{"compound": "ordered Sr2Zr0.5Ti0.5MnO6", "space_group": "I4/mmm, tetragonal", "method": "DFT-LDA", "remark": "not the ground state", "largest spin moment on one atom [μB]": 2.545}